Formula	Symmetry	Case	Functional	Result
C₁₆H₁₄CdN₆	P2₁/c, #14	-	r2SCAN+rVV10	volume 9.8 A^3/atom
C₆FeKLaN₆	P3̄1c, #163	-	DFT-r2SCAN	electron occupation of the 3p subshell per potassium atom 6.0; occupied K 3p band center relative to the valence band maximum -12.34 eV; electron occupation of the 5d subshell per lanthanum atom 1.1; occupied La 5d band center relative to the valence band maximum -4.39 eV; electron occupation of the 4f subshell per lanthanum atom 0.2; occupied La 4f band center relative to the valence band maximum -3.15 eV
Ir₂LaSn₂	I4/mmm, #139	119Sn Mössbauer spectrum	DFT-r2SCAN	Sn isomer shift δ (vs. CaSnO₃ or SnO₂) 1.52 mm/s; Sn quadrupole splitting 0.40 mm/s; tin electric field gradient (Vzz) -4.79 ×10²¹ V/m²; Sn quadrupolar asymmetry parameter ηQ 0.00
CaGa₃Mg	Cmcm, #63	-	DFT-r2SCAN	NN Ga–Ga separation 2.43 angstrom; Mg–Ga nearest-neighbor distance 2.71 angstrom; Ca–Ga nearest-neighbor distance 3.22 angstrom